ordered GeSe0.75S0.25 (P-1), substitutional platinum on the germanium site (Pt_Ge), ordered alloy, host site 2i (neighbors: 1 × S, 2 × Se, ⟨d⟩ = 2.53 Å)
functional: DD-RSH-CAM
Pt–S nearest-neighbour bond length for charge +1: 2.49 angstrom
magnitude of the Pt displacement from its lattice site for defect charge +1: 0.91 angstrom
Pt–S nearest-neighbour bond length for charge 0: 2.40 angstrom
magnitude of the Pt displacement from its lattice site for defect charge 0: 1.36 angstrom
Pt–Se nearest-neighbour bond length for charge -1: 2.48 angstrom
magnitude of the Pt displacement from its lattice site for defect charge -1: 0.94 angstrom